La2ThO4Cl2 (I4/mmm) was studied in r2SCAN, where its G-modulus equals 50 GPa and its elastic modulus equals 127 GPa.
NaCeS2 (R-3m, No. 166) was studied in PBE, where its G-modulus equals 24 GPa and its elastic modulus equals 59 GPa.
Measurements on TiAl3 (tI8, I4/mmm) find a shear modulus of 93 GPa (polycrystal, average of single-crystal constants) and a Young's modulus of 215.7 GPa (polycrystal, average of single-crystal constants). D023 TiAl3 was studied in PBE, where its G-modulus equals 84 GPa and its elastic modulus equals 199 GPa.
ZrPb2 (P6222, No. 180) was studied in r2SCAN, where its G-modulus equals 42 GPa and its elastic modulus equals 107 GPa.
Within PBE, SiPN3 (Cc, No. 9) is found to have a G-modulus of 106 GPa and an elastic modulus of 254 GPa.
TiV2Mo3B4 (Amm2, No. 38) was studied in r2SCAN, where its G-modulus equals 207.9 GPa and its elastic modulus equals 502 GPa.
ScReC2 (P63/mmc, No. 194) was studied in PBE, where its G-modulus equals 184 GPa and its elastic modulus equals 452 GPa.
Within r2SCAN, MgPtGe (F-43m, No. 216) is found to have a G-modulus of 30 GPa and an elastic modulus of 82 GPa.
Within PBE, CrV2N3 (R-3m, No. 166) (without spin polarization) is found to have a G-modulus of 250 GPa and an elastic modulus of 601 GPa.
Within r2SCAN, UIn3 (Pm-3m) (no spin) is found to have a G-modulus of 46 GPa and an elastic modulus of 116 GPa.
CaAl2Ge2 (P-3m1, No. 164) was studied in PBE, where its G-modulus equals 38 GPa and its elastic modulus equals 93 GPa.
Within r²SCAN+rVV10, KNdTiO4 (P4/nmm, No. 129) is found to have a G-modulus of 51 GPa and an elastic modulus of 133 GPa.